[r2SCAN] Hf₅Te₄ (No. 87), (110) slab: WF = 3.47 eV
[r2SCAN+rVV10] K₃DyAs₂S₈ (No. 15): volume per atom = 26.6 A^3/atom
[r2SCAN] Mg₃TeO₆ (No. 148): hole polaron level depth (ε_pol − E_VBM) = 2.18 eV, E_ST (hole) = 0.797 eV
[DD-r2SCANH] K₂MgF₄ (No. 139): theoretical energy band gap = 12.78 eV
[HSE06] Gd2S3-type Y₂O₃ (No. 62): theoretical energy band gap = 4.27 eV; vs experimental value: Y2O3 (cubic, Ia-3): band gap 5.6 eV
[r2SCAN] Ba₅YO₆ (No. 12), (001) slab: WF = 2.69 eV
[HSE06] ZnGaAsS (No. 160): theoretical smallest direct band-gap energy E_g,dir = 1.54 eV, theoretical E_gap with SO coupling = 1.42 eV
[HSE06+D3] orthorhombic CaTiO₃ (No. 62): theoretical smallest direct band-gap energy E_g,dir = 4.01 eV, density = 4.18 g/cm3, E_hull (compound itself excluded from the hull) = -43 meV per atom; vs experimental value: smallest direct gap 3.5 eV (orthorhombic perovskite, Gamma-Gamma, approximate), density 4.1 g/cm³ (orthorhombic phase II, 298 K)
[r2SCAN0] Ba7PbAl16O32 (P3): theoretical energy band gap = 7.01 eV
[PBEsol] GaSiO₃ (No. 162): bulk modulus B = 149 GPa
[r2SCAN] Sc2ZrN2 (Immm): density = 4.90 g/cm3, E_hull (compound itself excluded from the hull) = 68 meV per atom, cohesive energy = 6.35 eV/atom, DOS at E_F = 0.51 per eV per atom
[r2SCAN] SrTa₂Nb₂O₆ (No. 123): magnetization M = 0.00 μB per atom